Simulation summary

## 1T-vanadium disulfide, (10-10) in-plane biaxial strain of -1.5%, no out-of-plane cell relaxation
r2SCAN+D3(BJ) results
average nearest-neighbor distance: 2.324 Å
shortest V nearest-neighbour distance: 2.324 Å
largest V–ligand distance in the first coordination shell: 2.334 Å

## CuNiY (Pmma, orthorhombic), (100) in-plane biaxial strain of +2%, no out-of-plane cell relaxation
r²SCAN results
average nearest-neighbor distance: 2.557 Å
shortest Y nearest-neighbour distance: 2.956 Å
largest Y–ligand distance in the first coordination shell: 3.215 Å

## BaMgCu2P2 (P-3m1), +3% biaxial strain in the (10-10) plane, other dimensions held
r²SCAN results
average nearest-neighbor distance: 2.591 Å
shortest Cu nearest-neighbour distance: 2.370 Å
largest Cu–ligand distance in the first coordination shell: 2.409 Å

## CuCoMg2O6 (R3, rhombohedral), lattice fixed to that of Mg2IrCuO6
r²SCAN results
average nearest-neighbor distance: 1.925 Å
avg. NN distance at the Co site (6 neighbors): 1.889 Å

## Ru2CuAl6 (Immm), on the lattice of Ag2CuAl6
r²SCAN results
average nearest-neighbor distance: 2.544 Å
avg. NN distance at the Ru site (8 neighbors): 2.559 Å

## Mn5Pt (Cmmm), +2.25% shear strain between [001] and [100]
PBEsol results
average nearest-neighbor distance: 2.477 Å
shortest Pt nearest-neighbour distance: 2.524 Å
largest Pt–ligand distance in the first coordination shell: 2.591 Å

## Cd2Mg4S5Se (P3m1), +3% shear strain between [11-20] and [0001]
HSE06 results
average nearest-neighbor distance: 2.484 Å
shortest Se nearest-neighbour distance: 2.574 Å
largest Se–ligand distance in the first coordination shell: 2.605 Å

## Sc2Na2As2O (I4/mmm, tetragonal), under uniaxial strain of +3.6% in the [001] direction, other dimensions fixed
r²SCAN results
average nearest-neighbor distance: 2.538 Å
shortest Sc nearest-neighbour distance: 2.148 Å
largest Sc–ligand distance in the first coordination shell: 2.148 Å

## CoNi3GeSi3 (R3), +3% biaxial strain in the (0001) plane, other dimensions held
r²SCAN results
average nearest-neighbor distance: 2.367 Å
shortest Ni nearest-neighbour distance: 2.369 Å
largest Ni–ligand distance in the first coordination shell: 2.867 Å

## Ta4ZnSnC2 (P-6m2), on the lattice of Ta4ZnGaC2
r²SCAN results
average nearest-neighbor distance: 2.327 Å
avg. NN distance at the Sn site (12 neighbors): 3.014 Å

## PbCd4Se5 (Imm2), -4.5% uniaxial strain along [001], other dimensions held
HSE06 results
average nearest-neighbor distance: 2.651 Å
shortest Se nearest-neighbour distance: 2.620 Å
largest Se–ligand distance in the first coordination shell: 2.941 Å

## CoFeCr6B4 (Amm2, orthorhombic), (001) in-plane biaxial strain of +1.6%, no out-of-plane cell relaxation
r²SCAN results
average nearest-neighbor distance: 2.154 Å
shortest B nearest-neighbour distance: 2.088 Å
largest B–ligand distance in the first coordination shell: 2.209 Å